First-principles data

At the r2SCAN meta-GGA level, Sc5HfRh6 (Cmmm) shows a mean atoms-in-molecules (AIM) basin volume for Sc of 10.1 Å³, a mean atoms-in-molecules (AIM) basin volume for Hf of 13.1 Å³ and a mean atoms-in-molecules (AIM) basin volume for Rh of 22.8 Å³.

According to r2SCAN+U, monoclinic thulium molybdenum oxide (TmMoO4) (C2/c) has a mean atoms-in-molecules (AIM) basin volume for Tm of 11.6 Å³, a mean atoms-in-molecules (AIM) basin volume for Mo of 10.0 Å³ and a mean atoms-in-molecules (AIM) basin volume for O of 12.2 Å³.

According to r2SCAN meta-GGA, tetragonal intermetallic Zr3Co2Pd (P4/mmm) has a mean atoms-in-molecules (AIM) basin volume for Zr of 14.6 Å³, a mean atoms-in-molecules (AIM) basin volume for Co of 18.6 Å³ and a mean atoms-in-molecules (AIM) basin volume for Pd of 22.2 Å³.

According to r2SCAN+rVV10, triclinic C3H7FeN2O2S (P-1) has a mean atoms-in-molecules (AIM) basin volume for Fe of 11.3 Å³, a mean atoms-in-molecules (AIM) basin volume for C of 8.9 Å³, a mean atoms-in-molecules (AIM) basin volume for O of 17.2 Å³, a mean atoms-in-molecules (AIM) basin volume for N of 12.6 Å³, a mean atoms-in-molecules (AIM) basin volume for H of 6.7 Å³ and a mean atoms-in-molecules (AIM) basin volume for S of 23.5 Å³.

According to r2SCAN meta-GGA, orthorhombic Ti3NiIr2InAl2 (Amm2) has a mean atoms-in-molecules (AIM) basin volume for Ti of 10.0 Å³, a mean atoms-in-molecules (AIM) basin volume for Ni of 21.1 Å³, a mean atoms-in-molecules (AIM) basin volume for Ir of 26.3 Å³, a mean atoms-in-molecules (AIM) basin volume for In of 18.3 Å³ and a mean atoms-in-molecules (AIM) basin volume for Al of 7.8 Å³.

At the r2SCAN meta-GGA level, orthorhombic intermetallic NbIrZn (Cmcm) shows a mean atoms-in-molecules (AIM) basin volume for Nb of 13.2 Å³, a mean atoms-in-molecules (AIM) basin volume for Ir of 21.6 Å³ and a mean atoms-in-molecules (AIM) basin volume for Zn of 12.4 Å³.

According to r2SCAN meta-GGA, HfZrPd2 (Pmc21) has a mean atoms-in-molecules (AIM) basin volume for Hf of 14.8 Å³, a mean atoms-in-molecules (AIM) basin volume for Zr of 14.5 Å³ and a mean atoms-in-molecules (AIM) basin volume for Pd of 22.9 Å³.

According to r2SCAN+rVV10, triclinic CH6Br3CaP (P1) has a mean atoms-in-molecules (AIM) basin volume for Ca of 13.6 Å³, a mean atoms-in-molecules (AIM) basin volume for C of 13.6 Å³, a mean atoms-in-molecules (AIM) basin volume for P of 8.5 Å³, a mean atoms-in-molecules (AIM) basin volume for H of 7.9 Å³ and a mean atoms-in-molecules (AIM) basin volume for Br of 41.9 Å³.